Simulation summary

compound & space group & theory & formation energy [eV per atom] \\
\hline
NaSbS2 & P21/c, No. 14 & PBE & -0.68 \\
Rb3Na3MgS4 & P63mc & r2SCAN+rVV10 & -1.34 \\